compound  system  method  remark  result
α-cristobalite SiO2(101) with an F coverage of 4.9 nm⁻²  ligand transfer F* + HI → I* + HF, which hands I to a top Si atom (originally bonded to 3 O and 1 F), 1.63 nm² cell  RPBE//r²SCAN+rVV10  not checked against measurements  adsorption energy before reaction (negative if bound) 0.11 eV; reaction energy (from the separated reactants to the separated products) 0.77 eV; reaction energy (from the separated reactants to the adsorbed products, before desorption) 0.83 eV; desorption energy of the gaseous product -0.06 eV
interstitially incorporated Ir in amorphous NbN  relaxed from the largest voids, mean over sites  r2SCAN  this method missed its lab check; a learned potential made the glass; other atoms move most in some hops; the glass settled further at some sites; single hops understate the barrier to diffusion  barrier of the easiest single hop 1.88 eV; solution energy at the easiest hop's saddle (against bulk Ir) 2.54 eV
Si_Rh defect 2.3 Å beneath the Al/Rh-terminated (110) surface of RhAl  -  r²SCAN+rVV10 on rescaled rev-vdW-DF2 geometries  the same calculation in rev-vdW-DF2 missed its lab check on pure metals; metastable, as a structure with a displaced host atom lies lower  substitution energy (Si taken from solid Si, Rh returned to solid Rh) 2.83 eV; segregation energy (from the like site 4.3 Å deep, negative if this site is favored) -0.92 eV
amorphous In-Ga-Zn-O (In:Ga:Zn = 1:3:2)  In atom (with a share of the trapped electrons; neighbours O at 2.11, 2.19 and 2.33 Å; nearest metal Ga at 2.99 Å; 2.05 Å from the defect) at an O vacancy holding one H (charge -1; as H on metal; the missing O was bonded to 2 In and 1 Ga; nearest metals Ga at 1.8 Å, In at 1.8 Å, In at 2.0 Å, Ga at 3.2 Å and Ga at 3.2 Å)  HSE06 ΔSCF on r²SCAN geometries  not checked against measurements; a learned potential made the glass; it may ionize in a larger cell; metals trap two of the electrons, and in HSE06 such forms are almost never as stable as charge +1; without the cell's charged background, about 0.2 eV higher per unit of positive charge  core-level In 3d binding-energy shift (relative to its element's mean in the defect-free film) -1.10 eV
gas-phase negative ion formation via e⁻ + SiH2F2 → SiHF2 + H⁻  -  CCSD(T)//ωB97X-D3(BJ)  not checked against measurements  thermochemical threshold energy at 0 K 3.39 eV
2×1-reconstructed (100) face of silicon with one chlorine atom chemisorbed on every dimer atom  band of the Si-Cl stretch of Cl bonded to Si (mixed with the motion of the slab's own bonds; the lower in wavenumber of 2 such; 7 modes per cell), 1.2 nm² cell  r²SCAN+rVV10  not checked against measurements; this method's intensities are noisy on Si and Ge, and weak ones by twofold or more  infrared intensity (per cell, field normal to the surface) 0.0 km/mol
threefold-coordinated Ga atom with one dangling bond and three As neighbours, near the interface between Al2O3 and In0.5Ga0.5As(110)  1.1 Å into the In0.5Ga0.5As from interface 1, the upper (110) face of In0.5Ga0.5As against Al2O3  HSE06  one site in one model; one charge is only metastable; this method failed its lab check on Si and SiC  transition level above valence band of In0.5Ga0.5As (+1/0) 1.02 eV; transition level above valence band of In0.5Ga0.5As (+1/-1) 0.93 eV; transition level above valence band of In0.5Ga0.5As (0/-1) 0.83 eV
clean platinum (111) surface  bis(tert-butylimido)bis(dimethylamido)molybdenum adsorbed, 1.07 nm² cell  rev-vdW-DF2//r²SCAN+rVV10  this method missed its lab check on desorption; its electronic state is in doubt  molecular adsorption energy (negative if bound) -2.96 eV